crystal & space group & case & functional & calculated band gap [eV] \\
\hline
SnTi$_3$ & Pm$\bar{3}$m, #221 & (001) plane strained biaxially by +1.6% & HSE06 & 0.00 \\